With PBE0-D3(BJ)/SMD//B3LYP-D4, we obtain for the wet-etch step in which water, with the help of H3PO4(aq), cleaves the B-O bond of BF2-OSi(OH)3 (model cluster for borosilicate glass) (3 further explicit waters, etchant at 1 mol/L, associative path) (remark: this method missed its lab check) a Gibbs energy barrier at 25 °C (largest rise from the reactants or any minimum reached first, even off the path) of 44.2 kJ/mol and a log10 of the Eyring rate per bond in s⁻¹ (25 °C, 1 mol/L of etchant) of 5.0.
With ωB97M-V/SMD//B3LYP-D4, we obtain for the aqueous hydrolysis of the silicon model compound SiH(SiH3)2-SiH3 at the Si-Si bond (3 further explicit waters, in pure water, direct path with no adduct) (remark: this method missed its lab check) a Gibbs energy barrier at 25 °C (largest rise from the reactants or any minimum reached first) of 141.2 kJ/mol and a log10 of the Eyring rate per bond in s⁻¹ (25 °C, in pure water) of -12.0.
With ωB97M-V/SMD//B3LYP-D4, we obtain for the EDA-assisted Si–Si hydrolysis step in aqueous silicon etching (cluster model Si(SiH3)(OH)2-SiH3) (3 further explicit waters, etchant at 1 mol/L, associative path) (remark: this method missed its lab check) a Gibbs energy barrier at 25 °C (largest rise from the reactants or any minimum reached first) of 52.5 kJ/mol, a log10 of the Eyring rate per bond in s⁻¹ (25 °C, 1 mol/L of etchant) of 3.6 and a log10 of the second-order Eyring rate constant per bond in L mol⁻¹ s⁻¹ (25 °C, dilute limit) of 3.6.
With ωB97M-V/C-PCM//B3LYP-D4, we obtain for the aqueous cleavage of the Si-O bond of SiH2(OSiH3)-OSiH3 (a cluster model of hydrogen silsesquioxane) by water (helped by H3PO4) (3 further explicit waters, etchant at 1 mol/L, an alternative to the lowest path found, direct path with no adduct) (remark: this method missed its lab check) a Gibbs energy barrier at 25 °C (largest rise from the reactants or any minimum reached first) of 95.7 kJ/mol.
With LC-ωPBE-D3(BJ)/SMD//B3LYP-D4, we obtain for the Si-O bond-breaking step in wet etching of low-k SiCOH (modeled by the Si(CH3)(OH)2-OSiH3 cluster) by aqueous H2F3⁻ (3 further explicit waters, etchant at 1 mol/L, associative path) (remark: this method missed its lab check) a Gibbs energy barrier at 25 °C (largest rise from the reactants or any minimum reached first) of 61.2 kJ/mol and a log10 of the Eyring rate per bond in s⁻¹ (25 °C, 1 mol/L of etchant) of 2.1.
Calculations on the aqueous cleavage of the Si-Si bond of SiH(OH)-SiH2 in the ring SiH(OH)(SiH2)3 (a cluster model of amorphous silicon) by HF2⁻ (3 further explicit waters, etchant at 1 mol/L, associative path) with DLPNO-CCSD(T)/CBS//B3LYP-D4 plus ωB97M-V/SMD solvation (remark: this method missed its lab check) yield a Gibbs energy barrier at 25 °C (largest rise from the reactants or any minimum reached first) of 50.8 kJ/mol and a log10 of the Eyring rate per bond in s⁻¹ (25 °C, 1 mol/L of etchant) of 3.9.
With ωB97M-V/C-PCM//B3LYP-D4, we obtain for the aqueous cleavage of the In-O bond of [In(OH)3-OSi(OH)3]⁻ (a cluster model of a silicate of In) by F⁻ (3 further explicit waters, etchant at 1 mol/L, a path on which the metal first binds the new group) (remark: this method missed its lab check; continuum solvation is poor at so high a charge; the metal has fewer neighbors than in many solids, so may react far more easily than its film; the metal may hold too few waters; ωB97M-V's barriers on metals are below measured ones; forms with a further bridge, which can be much lower, were left out) a Gibbs energy barrier at 25 °C (largest rise from the reactants or any minimum reached first) of 29.0 kJ/mol and a log10 of the Eyring rate per bond in s⁻¹ (25 °C, 1 mol/L of etchant) of 7.7.
With ωB97M-V/SMD//B3LYP-D4, we obtain for the aqueous cleavage of the Si-O bond of Si(OSiH3)(OH)2-OSiH3 (a cluster model of SiO2) by H2O2 (keeping its O-O bond) (3 further explicit waters, etchant at 1 mol/L, associative path) (remark: this method missed its lab check) a Gibbs energy barrier at 25 °C (largest rise from the reactants or any minimum reached first) of 82.2 kJ/mol, a log10 of the Eyring rate per bond in s⁻¹ (25 °C, 1 mol/L of etchant) of -1.6 and a log10 of the second-order Eyring rate constant per bond in L mol⁻¹ s⁻¹ (25 °C, dilute limit) of -1.6.
Calculations on the aqueous cleavage of the Si-H bond of Si(OH)F2-H by F⁻ (3 further explicit waters, etchant at 1 mol/L, an alternative to the lowest path found, associative path) with ωB97M-V/SMD//B3LYP-D4 (remark: this method missed its lab check) yield a Gibbs energy barrier at 25 °C (largest rise from the reactants or any minimum reached first) of 99.4 kJ/mol.
With LC-ωPBE-D3(BJ)/SMD//B3LYP-D4, we obtain for Sn-O bond breaking by aqueous HF/H3O⁺ etchant in the Sn(OH)3-OSi(OH)3 cluster model of Sn silicate (3 further explicit waters, etchant at 1 mol/L, its parts already together, a path on which the metal first binds the new group) (remark: this method missed its lab check; the metal has fewer neighbors than in many solids, so may react far more easily than its film; the metal may hold too few waters; ωB97M-V's barriers on metals are below measured ones; forms with a further bridge, which can be much lower, were left out) a Gibbs energy barrier at 25 °C (largest rise from the reactants or any minimum reached first) of 70.0 kJ/mol and a log10 of the Eyring rate per bond in s⁻¹ (25 °C, 1 mol/L of preassociated etchant) of 0.5.
Calculations on aqueous Si–N bond cleavage in Si(NHSiH3)2F-NHSiH3 (Si3N4 cluster model) by H2O with the assistance of HF (3 further explicit waters, etchant at 1 mol/L, associative path) with PBE0-D3(BJ)/SMD//B3LYP-D4 (remark: this method missed its lab check; ωB97M-V's Si-N barriers are far below those from measured etch rates) yield a Gibbs energy barrier at 25 °C (largest rise from the reactants or any minimum reached first, even off the path) of 56.9 kJ/mol and a log10 of the Eyring rate per bond in s⁻¹ (25 °C, 1 mol/L of etchant) of 2.8.
Calculations on the aqueous cleavage of the Si-O bond of SiF-O at a corner of the cube Si8O12, whose other corners bear H (a cluster model of SiO2) by water (3 further explicit waters, in pure water, an alternative to the lowest path found, associative path) with PBE0-D3(BJ)/SMD//B3LYP-D4 (remark: this method missed its lab check) yield a Gibbs energy barrier at 25 °C (largest rise from the reactants or any minimum reached first) of 67.3 kJ/mol.